First-principles data

r2SCAN ΔSCF predicts that a hydroxyl's O at interstitial H (charge -1; with two electrons trapped on metals) in a-InGaZnO4 obtained at a quenching rate of 3 K ps⁻¹ (remark: a learned potential made the glass; some sites may ionize in a larger cell; some sites aren't minima in HSE06; most sites include a lasting rearrangement of the glass; most sites are probably less stable than at charge +1) has a 1-sigma scatter of the oxygen 1s core-electron binding energy shift (ΔCEBE) across 28 sites of 0.55 eV.